Within PW91, RbLi₄La(112̄0) surface (P6/mmm) (7.8 Å thick film) is found to have a N(E) within ~0.2 eV of E_F of 0.792 states/eV per atom. PdNiSi₂(100) surface (Pmn2₁) (6.8 Å thick film) was studied in r2SCAN, where its N(E) within ~0.2 eV of E_F equals 0.412 states/eV per atom. Si₂CGe(112̄0) surface (R3m) (10.1 Å thick film) was studied in LDA, where its N(E) within ~0.2 eV of E_F equals 0.297 states/eV per atom. Within PBE, Hf₂TiN₃(001) surface (I4/mmm) (13.5 Å thick film) is found to have a N(E) within ~0.2 eV of E_F of 0.372 states/eV per atom. Within PBEsol, a (111) slab of zirconium (~10 Å thick) is found to have a N(E) within ~0.2 eV of E_F of 1.580 states/eV per atom. Mn₂CoNiP₂(010) surface (P2₁/m) (5.1 Å thick film) was studied in revPBE, where its N(E) within ~0.2 eV of E_F equals 0.682 states/eV per atom, its spin polarisation near the Fermi level equals 0.80 % and its maximum site-projected spin moment equals 3.280 Bohr magnetons. A (112̄0) slab of metallic lithium (~8 Å thick, outermost Li replaced by Y) was studied in PBEsol, where its N(E) within ~0.2 eV of E_F equals 1.456 states/eV per atom. Within PBE, a (110) film of AlNi (about 10 Å thick, with Sn for the outermost Al) is found to have a N(E) within ~0.2 eV of E_F of 0.453 states/eV per atom. Within PBEsol, rock-salt hafnium mononitride(001) surface (15.9 Å thick film) is found to have a N(E) within ~0.2 eV of E_F of 0.324 states/eV per atom. The (010) surface of CoFe (Cmmm) (8.0 Å film) was studied in PBEsol, where its N(E) within ~0.2 eV of E_F equals 0.992 states/eV per atom, its spin polarisation near the Fermi level equals -67.06 % and its maximum site-projected spin moment equals 2.797 Bohr magnetons. In the lab, MnNi3 (Pm-3m) shows an ordered moment of 3.18 μB (Cu3Au type, ordered, for Mn, 298 K, neutron diffraction). L12 MnNi₃ was studied in LDA, where its N(E) within ~0.2 eV of E_F equals 1.013 states/eV per atom, its spin polarisation near the Fermi level equals -7.37 % and its maximum site-projected spin moment equals 3.432 Bohr magnetons. Within LDA, a sheet of TiSnSe4 (P2/m) (1 layer) is found to have a N(E) within ~0.2 eV of E_F of 0.217 states/eV per atom.